Compound, Symmetry, Case, Method, Remark, Result
ordered GaAs0.5Sb0.5, P3m1, at 8 GPa, r²SCAN+rVV10, -, mean atomic volume 23.0 Å³/atom
TiSiC2, P-4m2, at 5 GPa, r²SCAN, doubtful: two programs disagree under PBEsol, lattice thermal conductivity parallel to c (300 K) 63.97 W/m-K
ordered CsNaSe0.5Te0.5, P4mm, -, SCAN, -, mean atomic volume 36.8 Å³/atom
TaVMoRu, P4mm, -, LDA, -, mean atomic volume 14.5 Å³/atom
ordered In0.8Al0.2P0.8Sb0.2, Imm2, -0.75% uniaxial strain along [010], LDA, -, strain energy per atom 0.416 meV atom⁻¹; σ_uniaxial (tensile > 0) -0.689 GPa
SrCo2In2, I4/mmm, -, HSE, doubtful: the cell is unstable against strain in DFT, compression modulus 66 GPa
InAl3AsSb3, P3m1, -, HSE, doubtful: the gap is so narrow that the bands may be inverted, m_e* 0.10 mₑ
Mg3Zn2Se5, C2/m, -, GGA-PBEsol, -, lowest ω_opt(Γ) (< 0 if imaginary) 21.05 cm-1
Ti2MoAlC2, P3m1, -, GGA-PBEsol, -, mean atomic volume 12.2 Å³/atom
LiAg2La3O6, C2/m, -, MACE-MPA-0 (machine-learned potential), -, compression modulus 84 GPa
HgCN2, I-42d, -, r²SCAN, without LO-TO splitting, highest phonon wavenumber at q = 0 (without LO–TO splitting) 2040 cm-1
NbWMoC3, Amm2, -, PET-MAD-S 1.6 (machine-learned potential), without LO-TO splitting, highest phonon wavenumber at q = 0 (without LO–TO splitting) 586 cm-1
CdSn2Se2Te, P3m1, +3% biaxial strain in the (0001) plane, r²SCAN, -, unit-cell edge length a 4.416 Å; lattice parameter c 10.02 Å; volumetric mass density 6.234 g/cm3; average distance from each atom to its closest neighbor 3.006 Å; smallest first-neighbour distance of tin 3.033 Å; distance from Sn to its farthest first-shell neighbor 3.171 Å
AgCuAl2O4, P-6m2, -1.2% biaxial strain in the (0001) plane, r²SCAN, -, strain energy per atom 3.709 meV atom⁻¹; mean biaxial stress (tension positive) -4.862 GPa
VTiCN, I41md, -, GGA-PBEsol, -, compression modulus 304 GPa
BaMoN2, P4/nmm, on the lattice of BaSnN2, HSE, -, density of electronic states g(E) within roughly 0.2 eV on either side of the Fermi level 0.382 states/eV per atom
ordered Ga0.75Al0.25As0.5Sb0.5, P3m1, -, GGA-PBEsol, -, E_f -0.21 eV/atom
ZrRh2Ni, P4/mmm, -, SevenNet-l3i5 (machine-learned potential), -, lowest ω_opt(Γ) (< 0 if imaginary) 121.8 cm-1
ordered Rb0.5Cs0.5InSe2, P-6m2, -, PET-OMAD-S (machine-learned potential), -, elastic stiffness c44 18.78 GPa; Poisson's ratio from the Hill-averaged bulk and shear moduli 0.301; aggregate compressional wave velocity V_P 3.356 km s⁻¹; transverse elastic wave velocity in the polycrystal 1.790 km s⁻¹; Debye temperature derived from elastic moduli 194.0 K
Ta3ZrW2, P4/mmm, "+3% uniaxial strain along [001], other dimensions held", PET-OMAD-S (machine-learned potential), -, strain energy per atom 11.35 meV atom⁻¹; σ_uniaxial (tensile > 0) 6.663 GPa
CuScSe2, P4/mmm, -, GGA-PBEsol, -, compression modulus 90 GPa
ordered Mg0.4Cd0.6S0.2Se0.8, R3m, "+1.5% biaxial strain in the (0001) plane, other dimensions held", r²SCAN0, -, theoretical direct band gap 2.925 eV
BaLuPd2P2, P-3m1, -, GGA-PBEsol, -, elastic stiffness c33 130.8 GPa; elastic stiffness c44 38.23 GPa; direction-averaged Drude plasma frequency 3.761 eV; basal-plane Drude plasma energy ħω_p 4.586 eV; ω_p ∥ c 0.616 eV; (ρλ)_avg over directions 25.14 10⁻¹⁶ Ω m²
MoTa2W3, Cmm2, -, GGA-PBEsol, without LO-TO splitting, highest phonon wavenumber at q = 0 (without LO–TO splitting) 232 cm-1